We ran PBEsol on r²SCAN geometries on gold diffusing by the vacancy mechanism in cubic HfC [Fm-3m] (Hf-site species + V_Hf pair, chemical-potential range cut off by elemental precipitation or spontaneous vacancies, stability against other compounds not imposed) (remark: the same calculation in r2SCAN missed its lab check; an upper bound; a lower path may be missing; diffusion in real samples may be far faster) and found that its Hf-rich activation energy for diffusion via equilibrium vacancies is 9.82 eV and its C-rich activation energy for diffusion via equilibrium vacancies is 8.60 eV. We ran r²SCAN+rVV10 on polar orthorhombic (Pca21) HfO2 with N on 1.56% of the anion sites and F on 1.56% of the anion sites (stress-free, Hf32O62NF cell, uniform polarization reversal with the polar and spacer layers swapping roles) (remark: not checked against measurements) and found that its end-point energy difference of the switching path (final minus initial) at fixed dopant arrangement is 26.1 meV per formula unit and its ½ΔP on switching, c-axis component is 53.0 μC/cm². We ran r²SCAN on an ordered alloy with Se substituting for 1 of 16 Ge atoms in Ge [Fd-3m] (cell formula Ge15Se, SG F-43m, charge 0, shear plane (111), shear direction [11-2], other σij = 0) and found that its ΔV/V0 at shear strain γ = 21% is -2.1 %, its ΔV/V0 at shear strain γ = 24.5% is -2.6 %, its ΔV/V0 at shear strain γ = 28% is -3.4 %, its ΔV/V0 at shear strain γ = 31.5% is -4.0 %, its ΔV/V0 at shear strain γ = 35% is -4.7 % and its ΔV/V0 at shear strain γ = 35.9% is -4.9 %. When the SiH3N(CH3)2* → N(CH3)2* + SiH3* step on Si-terminated tetragonal-phase MoSi2(112) at a C6H6 pre-coverage of 1.8 nm⁻² (1.65 nm² of surface per periodic cell) is calculated with harmonic transition-state theory on RPBE//rev-vdW-DF2 (remark: the barrier may be too high, as the path starts above the reactants' lowest state; the surface itself rearranges; any barrier to entering the layer is left out; may be too fast, as any rise to the separated fragments isn't counted), the decadic logarithm of the reactive sticking coefficient at 300 °C in the absence of blocking by the layer is -21.5.